Calculated properties

Q: What does DFT (r2SCAN) give for HfAl₄ (P4/nmm, No. 129) (non-spin-polarized)?
A: The density is 5.41 g/cm³, the cohesive energy is 4.42 eV/atom and the states at Fermi level is 0.305 per eV per atom.

Q: What does DFT (r2SCAN) give for BaWF₈ (Pna2₁, No. 33)?
A: The density is 5.49 g/cm³, the energy above competing phases is -33 meV/atom and the cohesive energy is 5.02 eV/atom.

Q: What does r2SCAN+rVV10 give for NbCo2As3 (Pnma)?
A: The density is 8.19 g/cm³, the energy above competing phases is 157 meV/atom, the cohesive energy is 4.59 eV/atom and the states at Fermi level is 0.54 per eV per atom.

Task: estimate the DFT (r2SCAN) result for strontium nitride (Sr₃N₂) (Ia3̄, No. 206) (non-spin-polarized).
Answer: density 4.20 g/cm³ and cohesive energy 3.65 eV/atom

Task: estimate the r2SCAN+U result for SrLa₂MnO₆ (P2₁/c, No. 14).
Answer: density 6.14 g/cm³ and energy above competing phases 67 meV/atom

Q: What does r2SCAN+rVV10 give for GaReI₆ (P1̄, No. 2)?
A: The density is 5.08 g/cm³, the energy above competing phases is 32 meV/atom and the cohesive energy is 2.74 eV/atom.

Q: What does DFT (r2SCAN) give for manganese molybdate (MnMoO₄) (Pnma, No. 62)?
A: The density is 4.25 g/cm³, the energy above competing phases is 26 meV/atom and the cohesive energy is 5.50 eV/atom.
Experimentally, MnMoO4 (α, C2/m) has a density of 4.178 g/cm³ (from lattice constants).

Task: estimate the r2SCAN+rVV10 result for ZrSn₂S₄ (C2/m, No. 12).
Answer: density 4.47 g/cm³, energy above competing phases 87 meV/atom and cohesive energy 4.59 eV/atom